Q: What does r2SCAN give for NiSr3H2O3 (P4/mbm)?
A: The magnetic moment is 0.00 μB per atom.

Task: estimate the PBE result for Cs5AgS2 (Imm2).
Answer: magnetic moment 0.00 μB per atom